Computed values

With rev-vdW-DF2, we obtain for CH2CHCC_ads on molybdenum (321) a d(C_ads–Mo_surf), shortest of 2.04 Å, a d(H_ads–Mo_surf), shortest of 2.16 Å, a longest intra-adsorbate C-C bond length of 1.46 Å and a maximum C-H bond length within the adsorbate of 1.13 Å.